Computed values

AlGaN₂ (wurtzite, doping 2.2E+16 cm⁻³, layer thickness 20 µm) | Golden-rule ionisation rates on PBE orbitals with energies corrected to HSE06 | hole impact-ionization threshold E_th: 5.57 eV
diamond-cubic carbon layer with a thickness of 10 µm and a doping concentration of 1×10¹⁶ cm⁻³ | Golden-rule ionisation rates on PBE orbitals with energies corrected to HSE06 | hole impact-ionization threshold E_th: 7.74 eV